{"compound": "CsLiRe2O8", "space_group": "P-3m1", "method": "HSE06", "calculated minimum vertical gap between the valence and conduction bands [eV]": 5.82, "calculated band gap including spin-orbit coupling [eV]": 5.79, "calculated direct band gap with SOC [eV]": 5.79}
{"compound": "Ba2GeTe3", "space_group": "C2/c", "method": "HSE06", "calculated minimum vertical gap between the valence and conduction bands [eV]": 2.39, "calculated band gap including spin-orbit coupling [eV]": 2.16, "calculated direct band gap with SOC [eV]": 2.20}